First-principles data

Compound	Case	Method	Remark	Adsorption energy (negative if bound) [eV]
MoOCl4 adsorbed on α-cristobalite SiO2(101) with 2.4 OSiMe3 and 2.4 OH per nm²	coverage 0.61 per nm², intact	CCSD(T)-corrected RPA+rSE//r2SCAN+rVV10	not checked against measurements; one of several forms of this termination	-0.55